Relaxed structures from a DFT study of Ti on In's site at the P core of the 90° Shockley partial in InP (F-43m)

They can include metastable forms and reference structures, such as a clean host or a free molecule. Learned potentials proposed many of the starting structures, and made any amorphous part.

The defect in the dipole's cell (In287P288Ti, charge +1), relaxed in r2SCAN:
576
Lattice="20.4103 -20.5032 0.021 22.9027 20.5032 -0.0398 0 0 16.707" pbc="T T T"
P 11.417 -10.671 0.02
P 28.299 -7.265 -0.003
In 8.959 -6.368 0.013
In 30.697 -6.432 0.021
P 30.764 -3.866 0.005
P 37.682 -3.915 0.006
P 8.866 -3.804 0.013
In 3.966 -2.982 0.007
In 1.111 0.427 0.004
In 8.252 0.429 0.046
P 36.875 2.946 -0.003
In 17.364 3.895 -0.014
In 24.487 3.868 -0.018
P 17.426 6.438 -0.001
P 24.598 6.422 -0.01
P 31.888 6.351 0.035
In 34.31 7.248 -0.009
In 19.824 7.28 -0.01
In 27.021 7.265 -0.003
P 12.648 9.801 -0.015
P 19.836 9.831 0
P 27.055 9.827 -0.008
In 15.042 10.636 0.027
In 22.234 10.693 -0.012
In 29.477 10.681 0.007
P 29.447 13.248 -0.015
P 22.181 13.251 -0.017
In 17.387 14.038 -0.002
In 24.587 14.103 -0.022
In 19.631 17.498 -0.028
P 3.541 -0.443 0.069
In 14.64 0.629 0.141
In 31.874 3.773 0.114
P 15.003 13.183 0.083
In 33.154 -3.067 0.288
P 33.836 -0.569 0.95
In 11.931 0.625 1.638
P 35.932 -0.601 1.765
P 12.743 -3.742 1.938
In 12.669 -6.326 2.032
P 30.235 -0.521 1.995
In 25.394 0.447 1.983
In 40.845 0.45 2.041
P 11.417 3.084 2.023
In 6.756 3.903 2.038
In 9.06 7.29 2.03
In 23.224 17.511 2.049
P 22.841 20.058 2.046
P 17.626 -17.505 2.09
In 20.037 -16.648 2.095
P 19.914 -14.094 2.092
P 27.082 -14.057 2.067
In 15.036 -13.266 2.097
In 22.32 -13.241 2.091
P 15.039 -10.687 2.092
P 22.287 -10.684 2.086
P 29.447 -10.674 2.075
In 31.855 -9.892 2.087
In 10.213 -9.775 2.114
In 17.466 -9.827 2.094
In 24.685 -9.82 2.087
P 31.84 -7.355 2.092
P 17.519 -7.258 2.097
P 24.722 -7.265 2.083
P 10.227 -7.187 2.103
In 19.947 -6.407 2.089
In 27.122 -6.421 2.082
P 27.229 -3.863 2.072
P 5.228 -3.817 2.107
P 20.101 -3.845 2.092
In 36.489 -3.115 2.1
In 15.258 -2.965 2.056
In 22.527 -2.968 2.075
In 29.622 -3.035 2.099
In 7.649 -2.917 2.138
P 15.83 -0.449 2.119
P 22.948 -0.427 2.052
In 4.799 0.432 2.127
In 18.242 0.438 2.082
P 4.398 2.976 2.072
P 18.489 2.988 2.077
P 25.708 2.993 2.055
In 35.538 3.733 2.079
In 28.166 3.819 2.062
In 20.894 3.858 2.074
In 13.788 3.968 2.08
P 35.514 6.324 2.066
P 20.998 6.413 2.08
P 28.244 6.386 2.078
P 13.837 6.492 2.082
In 30.68 7.223 2.128
In 16.247 7.274 2.092
In 23.402 7.282 2.079
P 16.243 9.817 2.112
P 23.435 9.841 2.079
P 30.706 9.807 2.095
In 18.635 10.669 2.09
In 25.847 10.697 2.079
P 18.583 13.22 2.091
P 25.814 13.259 2.07
In 20.97 14.089 2.074
In 28.231 14.123 2.076
P 20.835 16.645 2.058
In 34.22 -6.532 2.216
P 7.268 -0.373 2.244
P 33.068 2.783 2.205
P 34.15 -3.994 2.395
Ti 32.382 0.437 2.708
P 12.353 -0.455 3.924
In 28.899 0.407 4.017
In 37.078 0.436 3.997
In 11.626 -2.93 4.098
P 26.491 -0.439 4.099
P 39.56 -0.432 4.058
In 1.139 0.433 4.149
P 14.928 2.99 4.135
P 36.848 2.979 4.146
P 7.873 3.105 4.148
In 39.29 3.84 4.131
In 24.502 3.857 4.145
In 10.252 3.959 4.148
P 10.255 6.494 4.122
P 24.438 16.649 4.141
In 19.63 17.531 4.131
P 21.23 -17.52 4.181
In 23.629 -16.66 4.184
P 16.279 -14.104 4.18
P 23.508 -14.106 4.179
In 18.699 -13.247 4.179
In 25.9 -13.247 4.174
P 11.42 -10.689 4.193
P 18.679 -10.687 4.176
P 25.855 -10.696 4.173
In 28.25 -9.865 4.169
In 13.834 -9.779 4.173
In 21.092 -9.831 4.175
P 21.143 -7.271 4.171
P 28.251 -7.323 4.173
P 13.861 -7.192 4.154
In 30.662 -6.581 4.188
In 16.311 -6.372 4.179
In 23.548 -6.401 4.168
In 9.026 -6.253 4.196
P 30.645 -4.058 4.171
P 37.692 -3.892 4.193
P 16.429 -3.802 4.185
P 23.692 -3.844 4.161
P 9.056 -3.643 4.202
In 3.939 -2.991 4.184
In 18.899 -2.97 4.171
In 26.098 -2.982 4.155
P 3.549 -0.447 4.17
P 19.329 -0.431 4.208
In 14.728 0.432 4.236
In 21.776 0.439 4.158
P 29.368 2.935 4.166
P 22.079 2.989 4.156
In 17.321 3.848 4.169
P 31.894 6.304 4.224
P 17.408 6.401 4.179
P 24.613 6.419 4.159
In 34.314 7.226 4.161
In 12.65 7.303 4.174
In 19.806 7.258 4.171
In 27.035 7.275 4.161
P 12.64 9.839 4.173
P 19.827 9.813 4.174
P 27.079 9.844 4.162
In 15.048 10.626 4.209
In 22.224 10.681 4.168
In 29.502 10.72 4.173
P 22.174 13.238 4.162
P 29.507 13.304 4.158
In 17.389 14.055 4.182
In 24.577 14.094 4.156
In 31.876 3.712 4.303
P 15.022 13.165 4.259
In 8.356 0.589 4.389
In 32.922 -3.072 4.459
P 32.221 -0.574 5.056
In 10.834 0.592 5.675
P 30.169 -0.625 5.974
P 36.134 -0.499 6.144
In 40.818 0.433 6.15
P 20.106 -3.846 6.247
In 29.588 -3.122 6.247
In 22.531 -2.974 6.249
P 22.958 -0.435 6.236
In 25.378 0.456 6.216
P 11.436 3.038 6.185
P 25.692 3.001 6.24
In 20.895 3.847 6.245
In 28.137 3.841 6.233
In 13.82 3.876 6.239
P 13.835 6.427 6.24
In 9.061 7.286 6.225
In 23.406 7.269 6.248
In 25.845 10.68 6.249
P 25.801 13.24 6.242
In 20.97 14.098 6.246
In 28.216 14.098 6.241
P 20.829 16.657 6.223
In 23.219 17.523 6.226
P 22.852 20.074 6.194
P 17.601 -17.517 6.263
In 20.02 -16.662 6.268
P 19.904 -14.105 6.27
P 27.081 -14.064 6.275
In 22.311 -13.251 6.268
In 15.074 -13.227 6.269
P 15.054 -10.66 6.257
P 22.278 -10.692 6.266
P 29.449 -10.673 6.26
In 31.852 -9.869 6.288
In 10.216 -9.779 6.28
In 17.48 -9.816 6.262
In 24.675 -9.828 6.259
P 17.53 -7.254 6.253
P 24.707 -7.274 6.261
P 31.843 -7.33 6.298
P 10.23 -7.19 6.279
In 19.955 -6.404 6.256
In 27.108 -6.444 6.262
In 12.67 -6.314 6.266
P 5.199 -3.851 6.264
P 27.192 -3.89 6.259
P 12.741 -3.726 6.276
In 36.504 -3.047 6.273
In 7.607 -2.928 6.271
In 15.247 -2.921 6.299
P 6.993 -0.437 6.317
In 4.622 0.424 6.299
In 18.131 0.437 6.307
P 4.38 2.981 6.26
P 18.488 2.981 6.255
In 35.64 3.838 6.282
In 6.749 3.89 6.264
P 21 6.406 6.255
P 28.237 6.402 6.252
P 35.558 6.399 6.254
In 30.674 7.235 6.29
In 16.231 7.259 6.271
P 16.24 9.806 6.294
P 23.433 9.829 6.253
P 30.705 9.815 6.261
In 18.634 10.658 6.262
P 18.589 13.209 6.261
In 34.229 -6.506 6.357
P 15.674 -0.384 6.429
P 33.224 2.926 6.433
P 34.176 -3.958 6.461
In 33.839 0.438 6.796
P 10.565 -0.446 8.037
In 29.116 0.432 8.197
In 37.362 0.406 8.179
In 25.891 -13.201 8.348
P 25.871 -10.652 8.349
In 28.273 -9.815 8.345
P 13.896 -7.236 8.328
In 16.335 -6.401 8.347
In 23.545 -6.398 8.349
P 16.486 -3.845 8.341
P 23.691 -3.836 8.343
In 18.932 -2.987 8.344
In 26.098 -2.959 8.339
In 11.267 -2.915 8.265
P 19.379 -0.454 8.334
P 39.749 -0.451 8.287
P 26.63 -0.431 8.254
In 21.784 0.443 8.316
P 7.932 2.981 8.326
P 22.078 2.991 8.336
P 29.389 2.972 8.309
P 15.009 3.11 8.336
In 10.288 3.9 8.282
In 17.383 3.912 8.346
In 24.496 3.864 8.331
In 39.296 3.852 8.327
P 10.254 6.445 8.301
P 24.603 6.419 8.341
In 34.308 7.246 8.345
In 12.652 7.259 8.327
In 19.836 7.291 8.345
In 27.026 7.26 8.345
P 12.647 9.799 8.337
P 27.055 9.821 8.342
In 22.237 10.697 8.341
P 29.441 13.235 8.335
P 22.18 13.254 8.337
In 17.389 14.031 8.347
In 24.586 14.103 8.331
P 24.451 16.66 8.315
In 19.636 17.496 8.322
P 21.217 -17.523 8.359
In 23.611 -16.658 8.364
P 16.282 -14.093 8.362
P 23.51 -14.1 8.358
In 18.702 -13.239 8.361
P 11.417 -10.673 8.374
P 18.675 -10.677 8.356
In 13.843 -9.807 8.352
In 21.09 -9.824 8.354
P 21.136 -7.262 8.351
P 28.3 -7.262 8.352
In 8.949 -6.377 8.368
In 30.699 -6.431 8.376
P 30.781 -3.867 8.367
P 37.689 -3.925 8.351
P 8.85 -3.82 8.368
In 3.96 -2.984 8.36
P 3.534 -0.445 8.422
In 1.107 0.425 8.36
In 8.178 0.407 8.394
P 36.881 2.937 8.35
P 31.885 6.351 8.387
P 17.443 6.453 8.355
P 19.84 9.84 8.353
In 15.038 10.641 8.379
In 29.477 10.669 8.352
P 14.999 13.19 8.431
In 14.549 0.6 8.549
In 31.867 3.772 8.462
In 33.182 -3.087 8.635
P 33.922 -0.617 9.246
In 12.057 0.599 9.804
P 35.993 -0.626 10.097
P 12.755 -3.724 10.28
In 25.386 0.448 10.34
P 17.627 -17.508 10.447
P 19.913 -14.096 10.447
P 27.081 -14.062 10.42
In 22.319 -13.242 10.445
P 15.037 -10.69 10.446
P 22.285 -10.685 10.44
P 29.445 -10.676 10.427
In 31.855 -9.894 10.439
In 17.464 -9.828 10.446
In 24.683 -9.82 10.44
P 31.843 -7.359 10.445
P 17.518 -7.26 10.449
P 24.717 -7.265 10.436
In 19.944 -6.407 10.442
In 27.116 -6.42 10.436
In 12.672 -6.305 10.382
P 27.222 -3.862 10.425
P 20.098 -3.845 10.444
In 22.522 -2.968 10.428
In 29.618 -3.039 10.447
In 15.28 -2.931 10.406
P 30.041 -0.498 10.364
P 22.946 -0.427 10.406
In 18.291 0.429 10.446
In 40.85 0.447 10.403
P 4.389 2.974 10.426
P 11.427 3.039 10.366
P 18.513 2.986 10.43
P 25.708 2.994 10.412
In 35.544 3.719 10.434
In 28.164 3.824 10.423
In 6.749 3.895 10.385
In 20.907 3.858 10.43
In 13.785 3.951 10.392
P 35.508 6.316 10.422
P 21.008 6.414 10.434
P 28.243 6.391 10.432
P 13.841 6.482 10.432
In 9.059 7.287 10.379
In 16.245 7.277 10.441
In 23.41 7.281 10.432
P 23.437 9.84 10.432
P 30.707 9.815 10.446
In 18.635 10.67 10.444
In 25.85 10.694 10.431
P 18.582 13.221 10.447
P 25.811 13.256 10.423
In 20.969 14.089 10.429
In 28.228 14.118 10.427
P 20.834 16.645 10.413
In 23.223 17.511 10.405
P 22.848 20.058 10.41
In 20.037 -16.65 10.452
In 15.031 -13.27 10.451
In 10.216 -9.77 10.467
P 10.232 -7.182 10.453
P 5.221 -3.823 10.459
In 36.51 -3.137 10.454
In 7.642 -2.924 10.493
P 15.919 -0.445 10.457
In 4.779 0.429 10.49
In 30.678 7.234 10.48
P 16.242 9.821 10.464
In 34.223 -6.537 10.572
P 7.235 -0.384 10.612
P 33.033 2.882 10.603
P 34.163 -4 10.757
In 32.345 0.416 10.996
P 12.33 -0.427 12.192
In 11.641 -2.892 12.436
P 39.556 -0.436 12.416
In 28.826 0.428 12.397
In 37.073 0.428 12.355
P 21.231 -17.522 12.539
In 23.63 -16.662 12.54
P 16.277 -14.107 12.534
P 23.507 -14.108 12.534
In 25.899 -13.25 12.525
In 18.697 -13.249 12.533
P 11.421 -10.683 12.547
P 18.677 -10.689 12.53
P 25.852 -10.699 12.526
In 28.247 -9.87 12.52
In 13.835 -9.774 12.524
In 21.09 -9.833 12.528
P 21.138 -7.273 12.525
P 28.245 -7.329 12.525
P 13.862 -7.188 12.502
In 30.657 -6.592 12.538
In 16.312 -6.372 12.532
In 23.542 -6.403 12.522
In 9.03 -6.247 12.543
P 30.637 -4.07 12.517
P 16.433 -3.805 12.536
P 23.682 -3.846 12.516
P 9.067 -3.638 12.548
In 3.94 -2.993 12.539
In 18.902 -2.97 12.527
In 26.086 -2.985 12.511
P 3.556 -0.447 12.548
P 26.441 -0.438 12.481
In 1.142 0.431 12.519
In 14.719 0.409 12.517
In 21.803 0.439 12.528
P 29.355 2.947 12.535
P 14.927 2.978 12.463
P 22.085 2.99 12.517
P 36.849 2.971 12.504
P 7.875 3.101 12.495
In 17.315 3.842 12.503
In 39.29 3.837 12.486
In 24.506 3.858 12.506
In 10.256 3.954 12.451
P 17.409 6.398 12.525
P 24.616 6.42 12.516
P 10.254 6.49 12.469
In 34.31 7.233 12.516
In 12.65 7.301 12.513
In 19.806 7.257 12.519
In 27.037 7.277 12.518
P 12.64 9.837 12.525
P 19.827 9.812 12.527
P 27.08 9.847 12.516
In 22.224 10.681 12.52
In 29.503 10.726 12.526
P 22.174 13.238 12.516
P 29.51 13.308 12.51
In 17.39 14.051 12.541
In 24.577 14.093 12.51
P 24.438 16.649 12.498
In 19.633 17.528 12.49
P 37.696 -3.897 12.559
P 19.369 -0.437 12.576
P 31.88 6.348 12.593
In 15.048 10.625 12.562
P 15.021 13.164 12.619
In 8.353 0.585 12.735
In 31.848 3.769 12.686
In 32.922 -3.122 12.834
P 32.245 -0.636 13.472
In 10.86 0.615 13.964
P 30.172 -0.634 14.305
P 36.106 -0.497 14.504
In 40.804 0.431 14.513
P 11.425 3.055 14.518
In 13.803 3.885 14.537
P 17.6 -17.518 14.619
In 20.02 -16.663 14.624
P 19.903 -14.106 14.624
P 27.084 -14.064 14.628
In 22.31 -13.252 14.622
In 15.072 -13.226 14.621
P 15.053 -10.658 14.608
P 22.276 -10.694 14.619
P 29.449 -10.675 14.612
In 31.852 -9.871 14.64
In 10.217 -9.774 14.633
In 17.48 -9.817 14.616
In 24.674 -9.831 14.611
P 17.53 -7.256 14.608
P 24.704 -7.277 14.613
P 10.231 -7.185 14.629
In 27.105 -6.45 14.615
In 19.954 -6.406 14.613
In 12.671 -6.315 14.613
P 27.184 -3.897 14.609
P 5.207 -3.847 14.617
P 20.106 -3.849 14.606
P 12.741 -3.727 14.616
In 29.576 -3.127 14.586
In 22.531 -2.976 14.609
In 36.499 -3.042 14.632
In 7.619 -2.936 14.614
In 15.244 -2.94 14.647
P 22.958 -0.437 14.619
In 18.139 0.435 14.643
In 25.373 0.459 14.607
P 4.39 2.981 14.616
P 18.474 2.98 14.602
P 25.69 3.004 14.606
In 20.888 3.846 14.599
In 28.132 3.847 14.601
In 35.636 3.841 14.632
In 6.758 3.892 14.609
P 13.834 6.432 14.586
P 20.996 6.404 14.608
P 28.234 6.408 14.615
P 35.557 6.401 14.606
In 9.064 7.285 14.57
In 16.232 7.257 14.613
In 23.403 7.27 14.601
P 16.241 9.803 14.647
P 23.433 9.829 14.606
P 30.702 9.833 14.622
In 18.634 10.657 14.616
In 25.846 10.682 14.604
P 18.589 13.209 14.621
P 25.805 13.242 14.596
In 20.97 14.098 14.602
In 28.22 14.1 14.593
P 20.829 16.657 14.582
In 23.22 17.523 14.583
P 22.842 20.072 14.555
P 31.842 -7.332 14.651
In 34.23 -6.514 14.721
P 7.038 -0.437 14.698
P 15.664 -0.395 14.735
In 4.654 0.426 14.669
In 30.664 7.259 14.658
P 34.177 -3.968 14.843
P 33.219 2.933 14.783
In 33.817 0.451 15.186
P 10.706 -0.414 16.394
In 37.325 0.409 16.547
In 11.292 -2.925 16.619
P 39.719 -0.451 16.646
P 26.666 -0.435 16.62
In 29.169 0.415 16.578
In 10.289 3.917 16.613
P 21.222 -17.522 16.713
In 23.618 -16.658 16.718
P 16.282 -14.09 16.714
P 23.511 -14.1 16.711
In 18.703 -13.238 16.714
In 25.892 -13.2 16.7
P 18.676 -10.676 16.71
P 25.871 -10.653 16.701
In 13.844 -9.807 16.704
In 21.091 -9.824 16.708
In 28.274 -9.818 16.697
P 21.138 -7.263 16.706
P 13.894 -7.235 16.68
In 16.335 -6.404 16.702
In 23.548 -6.399 16.704
P 16.481 -3.845 16.698
P 23.697 -3.837 16.699
In 18.93 -2.992 16.7
In 26.105 -2.959 16.694
P 19.35 -0.453 16.694
In 21.764 0.443 16.682
P 7.941 2.99 16.681
P 22.066 2.991 16.691
P 29.399 2.964 16.664
P 14.947 3.137 16.684
In 39.292 3.855 16.68
P 10.256 6.456 16.655
In 12.656 7.262 16.675
P 24.456 16.66 16.669
